Calculated properties

| Crystal | Space group | Case | Functional | Remark | Result |
|---|---|---|---|---|---|
| (10$\bar{1}$2)-oriented Cu$_3$Mg$_2$Ge surface | #194 | - | RPBE | - | adsorption energy of H by RPBE -0.154 eV |
| LaPtSn | P-62m | (11-21) surface | RPBE | - | adsorption energy of H by RPBE -0.37 eV; adsorption energy of OH by RPBE -1.27 eV; adsorption energy of H less that of OH by RPBE 0.90 eV |
| (130)-oriented GaZr$_3$N surface | #63 | - | RPBE | - | adsorption energy of H by RPBE -1.116 eV |
| (010)-oriented Mn$_3$B surface | #63 | - | RPBE | relaxed again to an a axis 6% shorter than its try's | adsorption energy of H by RPBE -0.51 eV; adsorption energy of OH by RPBE -0.80 eV; adsorption energy of H less that of OH by RPBE 0.29 eV |
| Sc$_3$AsTe$_2$ | #12 | - | RPBE | - | adsorption energy of H by RPBE 0.19 eV; adsorption energy of OH by RPBE -1.26 eV; adsorption energy of H less that of OH by RPBE 1.45 eV |
| (11$\bar{2}$1)-oriented ReTiSi surface | #189 | - | RPBE | - | adsorption energy of H by RPBE -1.011 eV |
| (001)-oriented Nb$_2$S surface | #12 | slab: large | RPBE | - | adsorption energy of H by RPBE -0.12 eV |
| (001)-oriented Pt$_3$V$_2$ surface | #139 | - | RPBE | - | adsorption energy of H by RPBE 0.07 eV; adsorption energy of S by RPBE -0.887 eV; adsorption energy of H less that of S by RPBE 0.96 eV |
| (112)-oriented Ga$_3$ZnNd surface | #107 | - | RPBE | - | adsorption energy of H by RPBE -0.048 eV; adsorption energy of CO by RPBE -0.52 eV; adsorption energy of H less that of CO by RPBE 0.47 eV |
| (010)-oriented Pd$_4$KSe$_2$ surface | #65 | - | RPBE | relaxed again to a volume 8% larger than its try's | adsorption energy of H by RPBE 0.18 eV |
| (0001)-oriented hcp Y surface | - | - | RPBE | - | adsorption energy of H by RPBE -0.95 eV; adsorption energy of O by RPBE -3.41 eV; adsorption energy of H less that of O by RPBE 2.46 eV |
| CaPd4As2 | P42/mnm | (211) surface | RPBE | - | adsorption energy of H by RPBE -0.24 eV; adsorption energy of O by RPBE 0.48 eV; adsorption energy of H less that of O by RPBE -0.72 eV |
| TbNb6Sn6 | P6/mmm | (0001) surface | RPBE | - | adsorption energy of H by RPBE -0.91 eV; adsorption energy of OH by RPBE -1.478 eV; adsorption energy of H less that of OH by RPBE 0.57 eV |
| LaZrPt | P4/nmm | (001) surface | RPBE | - | adsorption energy of H by RPBE -0.33 eV |
| (100)-oriented AuCaSb surface | #216 | - | RPBE | - | adsorption energy of H by RPBE 0.35 eV; adsorption energy of OOH by RPBE 2.94 eV; adsorption energy of H less that of OOH by RPBE -2.59 eV |
| Pd5SnSi | P4/mmm | (001) surface | RPBE | - | adsorption energy of H by RPBE -0.26 eV |